| Compound | Space group | Case | Functional | Remark | ΔHf [eV atom⁻¹] |
|---|---|---|---|---|---|
| monoclinic Pt₄Se₇Te | Cm | - | DFT-PBEsol | - | -0.40 |
| orthorhombic CdIn₂Te₄ (cadmium indium telluride) | Ama2 | - | DFT-PBE | - | -0.37 |
| rhombohedral Al₄AsP₂Sb | R3m | - | r2SCAN+D3(BJ)-ATM+SOC | - | -0.52 |
| tetragonal O₆SnSr₂Ti | P4/mbm | - | DFT-PBE | - | -2.68 |
| CsPtCoF6 | Imma | - | PBE+U | - | -2.19 |
| orthorhombic GaIn₂Sb₃ | C222₁ | - | revPBE+D3(BJ) | doubtful: it includes the strain energy of another functional's geometry | -0.01 |
| orthorhombic N₂NbTa | Imm2 | - | revTPSS | doubtful: it includes the strain energy of another functional's geometry | -1.13 |
| Ta3WO8 | P2/m | - | DFT-PBE | doubtful: it includes the strain energy of another functional's geometry | -2.35 |
| Pd2Ru2GeSi | P-6m2 | - | DFT-r2SCAN | - | -0.15 |
| tetragonal Cu₂Pb | I4/mmm | - | r2SCAN+D3(BJ) | doubtful: it includes the strain energy of another functional's geometry | 0.32 |
| trigonal Ga₂InS₆Sc | P3̄m1 | - | DFT (LDA) | doubtful: it includes the strain energy of another functional's geometry | -0.92 |
| monoclinic MgO₃Zn₂ | Cm | Cm atomic arrangement with 50% mixed pairs | DFT (LDA) | - | -2.11 |